Simulation summary

Calculations on a (10-1)-oriented surface of monoclinic C12H14N2NiO4 (C2/c, monoclinic) (a half-occupied layer of H termination above 0.5 H (out of C2H), a half-occupied layer of H, a half-occupied layer of N, a half-occupied layer of C, a half-occupied layer of CH, a half-occupied layer of H, a half-occupied layer of H, H, H, a half-occupied layer of CH, a half-occupied layer of C, a half-occupied layer of N, a half-occupied layer of H, C2H0.5 (out of C2H), O, a half-occupied layer of H and O, from the bulk band edges) with r²SCAN+rVV10 yield an E_vac − E_VBM of 5.49 eV. Calculations on a (01-1)-oriented surface of triclinic InGa7O12 (P-1, triclinic) (4 Ga termination above O, from the bulk band edges) with r2SCAN yield an E_vac − E_VBM of 8.23 eV. Calculations on a (11-1)-oriented surface of monoclinic YTaO4 (P21/c, monoclinic) (O termination above O and O, from the bulk band edges) with r2SCAN yield an E_vac − E_VBM of 7.04 eV. Calculations on a (001)-oriented surface of orthorhombic Na2YMoO4(PO4) (Ibca, orthorhombic) (2 O termination above Mo, from the bulk band edges) with HSE06 yield an E_vac − E_VBM of 8.68 eV. With r²SCAN+rVV10, we obtain for the (100) surface of MnTe2S6 (C2/m) (ending in S over Te, from the bulk band edges) an E_vac − E_VBM of 5.74 eV. Calculations on a (100)-oriented surface of monoclinic LiGaSi2O6 (C2/c, monoclinic) (O termination above LiGa, from the bulk band edges) with HSE06 yield an E_vac − E_VBM of 9.22 eV. With HSE06, we obtain for the (010) surface of AgCuTiTe3 (C2/m) (ending in AgCuTiTe3 over AgCuTiTe3, from the bulk band edges) an E_vac − E_VBM of 5.29 eV. Calculations on the (103) surface of BaAu2S2 (I41/amd) (ending in half a plane of Au over S, from the bulk band edges) with r²SCAN+rVV10 yield an E_vac − E_VBM of 4.92 eV. With r2SCAN, we obtain for a (110)-oriented surface of cubic MgO (Fm-3m, cubic) (MgO termination above MgO, from the bulk band edges) an E_vac − E_VBM of 5.79 eV. Experimentally, MgO (Fm-3m) has an ionisation energy of 9.1 eV (UPS). Calculations on a (010)-oriented surface of monoclinic InTeS (P21/c, monoclinic) (a half-occupied layer of S termination above InTe, from the bulk band edges) with r²SCAN+rVV10 yield an E_vac − E_VBM of 5.00 eV. Calculations on a (110)-oriented surface of orthorhombic LaSiAs3 (Pna21, orthorhombic) (La termination above LaAs, from the bulk band edges) with HSE06 yield an E_vac − E_VBM of 4.39 eV. With r2SCAN, we obtain for a (11-1)-oriented surface of monoclinic TiGe2O6 (C2/c, monoclinic) (O termination above Ge, from the bulk band edges) an E_vac − E_VBM of 8.53 eV.